First-principles data

With r2SCAN+rVV10, we obtain for BaSrSiSe4 in No. 11 a shear modulus of elasticity of 16.1 GPa, a modulus of elasticity in tension of 41.9 GPa, a Poisson's ratio of 0.30, a crystallographic density D_x of 4.67 g/cc, a bulk modulus B of 34.5 GPa and a universal elastic anisotropy index of 2.5.

With r2SCAN+rVV10, we obtain for VTe2 in No. 160 a shear modulus of elasticity of 17.9 GPa, a modulus of elasticity in tension of 45.5 GPa, a Poisson's ratio of 0.27, a crystallographic density D_x of 6.49 g/cc, a bulk modulus B of 26.4 GPa and a universal elastic anisotropy index of 2.1.